crystal & system & functional & remark & result \\
\hline
bare tungsten(110) & MoO2Cl2 adsorbed on a full inhibitor layer of butanethiol (bound by BuSH → C4H9S* + ½ H2; 6.1 per nm²), surface cell area 1.48 nm² & transition-state theory on optB88-vdW//r2SCAN+rVV10 & not checked against measurements; it binds more strongly between the inhibitors; rates may be too high at low temperature; the adsorbed precursor is ionized, so this holds only at about one per cell; with estimated vibrations & molecular desorption activation energy from the local Arrhenius slope at 400 °C 0.65 eV; log10(k$_{des}$/s⁻¹) for molecular desorption at 250 °C 10.1; log10(k$_{des}$/s⁻¹) for molecular desorption at 400 °C 11.5; log10(k$_{des}$/s⁻¹) for molecular desorption at 550 °C 12.4 \\
clean (100) surface of TiN & reaction RuCpEt(CO)2 → Ru(C5H5)Et(CO)* + CO* (RuCpEt(CO)2 = dicarbonyl(cyclopentadienyl)(ethyl)ruthenium) at a full inhibitor layer of aniline (bound by aniline → C6H6N* + ½ H2; 4.5 per nm²), surface cell area 1.78 nm² & r2SCAN+rVV10 & not checked against measurements; from a constrained structure, not a true saddle & transition-state energy relative to the separated reactants 3.15 eV; activation barrier relative to the adsorbed state 3.64 eV; transition-state energy difference between the inhibited and uninhibited surfaces (inhibited − uninhibited, each at its best site) 3.77 eV \\
methylated amorphous SiO2 (a model of SiOCH), with 2.8 Si-CH3 and 1.4 OH per nm² & reaction Ru(tmm)(CO)3 → Ru(tmm)(CO)2* + CO (Ru(tmm)(CO)3 = tricarbonyl(trimethylenemethane)ruthenium) at a full inhibitor layer of bis(dimethylamino)dimethylsilane (bound by SiMe2(NMe2)2 + H* → SiC4H12N* + C2H7N; 0.7 per nm²), 1.45 nm² cell, gas at 10 Pa & transition-state theory on rev-vdW-DF2//r2SCAN+rVV10 & not checked against measurements; a spectator ligand has slipped on or left its metal; from a constrained structure, not a true saddle; one patch of a glass that a learned potential made; the constraint may raise the top; the slab may have a lower form; the true top may be higher; with estimated vibrations & base-10 logarithm of the unimolecular rate constant from the adsorbed state in s⁻¹ at 250 °C -11.5 \\
a-HfO$_{2}$ with an OH site density of 6.7 sites/nm² & reaction [CH3S]* + HfCl4 → Cl* + [CH3S]HfCl3 at a full inhibitor layer of methanethiol (bound by MeSH + OH* → CH3S* + H2O; 3.3 per nm²), less one molecule per cell,, surface cell area 1.19 nm², p = 10 Pa & transition-state theory on r2SCAN+rVV10 & not checked against measurements; from a constrained structure, not a true saddle; one patch of a glass that a learned potential made; the true top may be higher; with estimated vibrations & log10 of the attempt frequency for reaction from the adsorbed state in s⁻¹ at 250 °C 13.1; base-10 logarithm of the unimolecular rate constant from the adsorbed state in s⁻¹ at 250 °C 5.9; log10 γ (γ = reaction probability per collision) at 250 °C -0.1 \\
bare ruthenium(0001) & bis(ethylcyclopentadienyl)ruthenium adsorbed on a full inhibitor layer of imidazole (bound by imidazole → C3H3N2* + ½ H2; 4.4 per nm²), less one molecule per cell,, surface cell area 1.57 nm², p = 10 Pa & transition-state theory on r2SCAN+rVV10 & not checked against measurements; with estimated vibrations & log10 of the fractional coverage of physisorbed or chemisorbed intact molecules in equilibrium with the gas at 250 °C, not counting reactions -5.1 \\
bare copper(111) & reaction [C4H10O3Si]H* + Ru(EtCp)2 → [C4H10O3Si]Ru(EtCp)* + EtCpH (Ru(EtCp)2 = bis(ethylcyclopentadienyl)ruthenium) at a full inhibitor layer of butyltrihydroxysilane (bound by Si(nBu)(OH)3 → SiC4H11O3* + ½ H2; 5.4 per nm²), less one molecule per cell,, surface cell area 1.48 nm², p = 10 Pa & transition-state theory on r2SCAN+rVV10 & not checked against measurements; from a constrained structure, not a true saddle; the reference layer relaxed to a lower form; with estimated vibrations & log10 of the attempt frequency for reaction from the adsorbed state in s⁻¹ at 250 °C 13.9; base-10 logarithm of the unimolecular rate constant from the adsorbed state in s⁻¹ at 250 °C -29.9 \\